α-PbO2 phase of TiO2 with 2 indium in place of titanium and 1 oxygen vacancy per 16 formula units, minimum-energy configuration among those examined, at zero applied stress; r2SCAN+rVV10 (remark: this method missed its lab check; the rutile cell can't hold a distortion that may lower it; these methods wrongly put other TiO2 phases below rutile; the α-PbO2-type cell's phonons weren't tested); ΔE_tot w.r.t. the rutile-type phase: -3.5 meV per formula unit
α-PbO2-type TiO2 with 3 Sb for Ti and 1 Li for Ti in 16 formula units, lowest arrangement found, stress-free; LDA (remark: the same calculation in r2SCAN+rVV10 missed its lab check; the rutile cell can't hold a distortion that may lower it; these methods wrongly put other TiO2 phases below rutile; the α-PbO2-type cell's phonons weren't tested); ΔE_tot w.r.t. the rutile-type phase: -2.6 meV per formula unit
16-formula-unit anatase TiO2 cell containing 1 substitutional Ga_Ti and 1 interstitial Li_i, minimum-energy configuration among those examined, at zero applied stress; r2SCAN+rVV10 (remark: this method missed its lab check; the rutile cell can't hold a distortion that may lower it; these methods wrongly put other TiO2 phases below rutile); ΔE_tot w.r.t. the rutile-type phase: -7.8 meV per formula unit
alpha-PbO2-type polymorph of TiO2 with 1 scandium and 1 vanadium co-substituted for titanium in every 16 formula units, minimum-energy configuration among those examined, at zero applied stress; GGA-PBEsol (remark: the same calculation in r2SCAN+rVV10 missed its lab check; these methods wrongly put other TiO2 phases below rutile; the α-PbO2-type cell's phonons weren't tested); ΔE_tot w.r.t. the rutile-type phase: -24.6 meV per formula unit
anatase TiO2:Ga,V (1 Ga and 1 V at Ti sites, 16-formula-unit cell), minimum-energy configuration among those examined, at zero applied stress; r2SCAN+rVV10 (remark: this method missed its lab check; these methods wrongly put other TiO2 phases below rutile); ΔE_tot w.r.t. the rutile-type phase: 20.1 meV per formula unit
12-formula-unit cell of α-PbO2-phase TiO2 containing 4 Zn and 8 Ta in place of Ti atoms, minimum-energy configuration among those examined, at zero applied stress; GGA-PBEsol (remark: the same calculation in r2SCAN+rVV10 missed its lab check; these methods wrongly put other TiO2 phases below rutile; the α-PbO2-type cell's phonons weren't tested); ΔE_tot w.r.t. the rutile-type phase: 24.0 meV per formula unit
anatase-phase TiO2 with 2 In substituted for Ti and 1 O atom removed in a cell of 24 formula units, minimum-energy configuration among those examined, at zero applied stress; LDA (remark: the same calculation in r2SCAN+rVV10 missed its lab check; the rutile cell can't hold a distortion that may lower it; these methods wrongly put other TiO2 phases below rutile); ΔE_tot w.r.t. the rutile-type phase: -19.7 meV per formula unit
16-formula-unit cell of α-PbO2-phase TiO2 containing 2 In and 1 W in place of Ti atoms, minimum-energy configuration among those examined, at zero applied stress; HSE06 on r2SCAN+rVV10 geometries (remark: the same calculation in r2SCAN+rVV10 missed its lab check; the rutile cell can't hold a distortion that may lower it; these methods wrongly put other TiO2 phases below rutile; the α-PbO2-type cell's phonons weren't tested); ΔE_tot w.r.t. the rutile-type phase: -30.7 meV per formula unit
16-formula-unit anatase TiO2 cell containing 1 substitutional Gd_Ti and 1 interstitial H_i, minimum-energy configuration among those examined, at zero applied stress; r2SCAN+rVV10 (remark: this method missed its lab check; the rutile cell can't hold a distortion that may lower it; these methods wrongly put other TiO2 phases below rutile); ΔE_tot w.r.t. the rutile-type phase: 7.5 meV per formula unit